{"formula": "Zr12Al3Sb", "sg": "Pmmm, #47", "xc": "r²SCAN", "states at the Fermi level [per eV per atom]": 0.95}
{"formula": "Sr6MgAu2", "sg": "Immm", "xc": "r²SCAN", "formation energy [eV per atom]": -0.39}